Nb3V3AlSn (R3); PET-OMAD-S (machine-learned potential); cell volume per atom 15.9 A^3/atom
tetragonal Pd-Zn compound Pd₇Zn (I4/mmm); r2SCAN+SOC; cell volume per atom 14.7 A^3/atom
tetragonal Ir-Au compound Ir₅Au (P4/mmm); PET-OMat-S (machine-learned potential); cell volume per atom 15.1 A^3/atom
triclinic Ag₂BeSe₃SnTe (P1); HSE06 hybrid DFT; cell volume per atom 26.0 A^3/atom